Computed values

- C (Fd-3m), Si on C's site next to interstitial C, in its lowest form at each charge: DD-r²SCAN relaxation volume ΔV_rel of the 0 charge state 19.2 Å3, (dE_f/dε_∥)_min over orientations, (001) biaxial strain, tension positive, q = 0 -1200 meV/%, biaxial strain coefficient of the defect formation energy ((001) plane, tensile positive), highest value over all orientations, charge state 0 -618 meV/%, minimum ∂E_form/∂ε over orientations, uniaxial tension along [110] with lateral relaxation, charge state 0 -641 meV/%, maximum ∂E_form/∂ε over orientations, uniaxial tension along [110] with lateral relaxation, charge state 0 -284 meV/%
- the aqueous cleavage of the Si-H bond of Si(SiH3)(OH)2-H (a cluster model of silicon) by OH⁻ with N(CH3)4⁺, 3 further explicit waters, etchant at 1 mol/L, its parts already together, associative path: PBE0-D3(BJ)/SMD//B3LYP-D4 (remark: this method missed its lab check) Gibbs free energy barrier at 25 °C (largest rise from the reactants or any preceding minimum) 45.4 kJ mol⁻¹, log10 of the pseudo-first-order Eyring rate constant per bond in s⁻¹ at 25 °C and 1 mol/L preassociated etchant 4.8
- a-InGaZnO (In:Ga:Zn = 2:1:2), In atom (bonded to 6 O; to 5 O without the defect; 3.02 Å from the defect) at interstitial H (charge +1; as a hydroxyl; nearest metals In at 2.6 Å, Zn at 2.7 Å, In at 2.7 Å, Ga at 2.7 Å and In at 3.0 Å): r²SCAN (remark: not checked against measurements; a learned potential made the glass; without the cell's charged background, about 0.2 eV higher per unit of positive charge; with the core hole its sign may differ) initial-state In 1s core-level shift (CLS) from the mean In binding energy in the defect-free film 0.07 eV, initial-state In 1s core-level binding energy shift relative to the same atom in the defect-free structure -0.04 eV
- bulk HfF4 (C2/c), etch reaction HfF4(s) + 4 CH3SH(g) → Hf(SCH3)4(g) + 4 HF(g): r²SCAN+rVV10 overall ΔE per removed atom 6.35 eV
- pristine copper (111) substrate, O atom (bonded to P, and to Cu of the surface) of intact adsorbed POCl3, adsorbed at an areal density of 1.14/nm²: r²SCAN ΔSCF on r²SCAN+rVV10 geometries (remark: its lab check passed, but had no case like this; at best metastable, as a reacted form is lower) O 1s core-level binding energy (CLBE, Fermi-level reference, aligned to one measured peak) 532.00 eV
- single I atom adsorbed on Rh(111) with 1.3 preadsorbed hexafluoroacetylacetonate ligands per nm², 1.57 nm² cell, hfac: hexafluoroacetylacetonate: rev-vdW-DF2 d(I_ads–Rh_surf), shortest 2.65 Å
- hafnon (hafnium(IV) silicate), F at the O position neighboring La at the Hf position, charge 0, Cs symmetry, local vibrational mode: the only one, mainly a stretch of Si-F, in a phonon gap: HSE06 at r²SCAN's lattice (remark: its lab check passed, but had no case like this) harm. freq. 788 1/cm
- fluorinated (10-10) facet of wurtzite-phase ZnO carrying 11.9 F per square nanometre, ligand transfer F* + CH3OH → OCH3* + HF, which hands OCH3 to a top Zn atom (originally bonded to 4 F and 1 O), 1.34 nm^2 surface supercell: HSE06-D3(BJ)//r²SCAN+rVV10 (remark: not checked against measurements; the surface is metastable, as it has a lower form) adsorption energy of the reactant in the initial state, negative when bound -0.82 eV, overall reaction energy, separated reactants to separated products -0.06 eV, energy change from the separated reactants to the products as adsorbed, desorption not included -0.35 eV, desorption energy of the volatile product 0.29 eV
- Ti2AlN (P63/mmc, No. 194), vacancy-assisted Ge migration, replacing aluminum, with an aluminum-site vacancy as its partner: PBEsol on r²SCAN geometries (remark: not checked against measurements; activation energies built on it missed their lab check) migration barrier within the (001) plane 0.80 eV, highest transition-state energy among the impurity hops, referenced to the ground-state impurity–vacancy complex 0.61 eV
- Ta2N (tantalum heminitride) (P-31m, No. 162), vacancy-assisted Zn migration, replacing tantalum, with a tantalum-site vacancy as its partner: optB86b-vdW on r²SCAN geometries (remark: not checked against measurements) solute–vacancy binding energy (positive = attractive) 0.23 eV
- reaction Ta(HN(CH3)2)(N(CH3)2)4N* → Ta(N(CH3)2)4N* + HN(CH3)2* on N-terminated ε-TaN(10-11): rev-vdW-DF2 ΔZPE‡ (forward) 0.01 eV
- Hf(NH3)Br2 adsorbed on Hf/N-terminated HfN(100): r²SCAN+rVV10//rev-vdW-DF2 (remark: the same calculation in rev-vdW-DF2 missed its lab check) ΔEf [Hf(s), HBr(g), NH3(g), H2(g) reference] -5.90 eV
- cleavage of adsorbed RuCl2(CO)3 to adsorbed RuCl(CO)3 plus adsorbed Cl on Ru/Si-terminated CsCl-type RuSi(110) precovered to 6.2 CH3 per nm², cell cross-section 0.97 nm^2: harmonic transition-state theory on optB88-vdW//rev-vdW-DF2 (remark: the same calculation in rev-vdW-DF2 missed its lab check on clean surfaces' barriers; the barrier may be too high, as the path starts above the reactants' lowest state; the saddle has no imaginary mode on a rigid slab; the surface itself rearranges; the layer rearranges into a higher form than its reference, and a lower one may exist; may be too fast, as any rise to the separated fragments isn't counted) log10 γ (reaction probability per gas-phase collision with the surface, no blocking by the layer, 300 °C) -2.1
- amorphous hydrogenated silicon carbonitride (a-SiCN:H) containing 21 at.% hydrogen (Si46N32C26H28 model), reaction Si-N + H2 → Si-H + H-N of one molecule with one Si-N bond, at one 1.87 Å bond picked for a low transition state, with the attacked Si bonded to 3 N and 1 C, and the leaving N to 3 Si at angles of 108° and 133° to the bond, before the molecule comes: r²SCAN+rVV10 (remark: the glass is a bond-switching model) Bader charge on Si at the site of attack 2.95 e, QTAIM charge of the leaving N atom -2.24 e
- perovskite-type BaZrO3 with 1 Ba atom and 1 O atom removed from a cell of 8 formula units, lowest-energy arrangement found, fully relaxed cell, space group Amm2, pseudocubic a ≤ b ≤ c: PBEsol (remark: not checked against measurements; includes local shifts around the defects) mean Zr polar displacement along the a axis 0.026 Å, b component of the average Zr polar displacement 0.026 Å, average c-axis polar displacement of zirconium atoms 0.000 Å, ionic polarisation using formal charges 6.1 μC/cm2
- beta-Ga2O3 (C2/m), Si on Ga's site next to Zn on Ga's site, charge +1, spin 1/2, on the Ga site with 4 O at a mean 1.84 Å and the Ga site with 4 O at a mean 1.84 Å, about C1 symmetry, nucleus: O with 2 Ga at 1.91 to 2.03 Å and 1 Zn at 2.02 Å, with the most spin: HSE06 p-projected spin magnetization within the atom's PAW sphere 0.602 electrons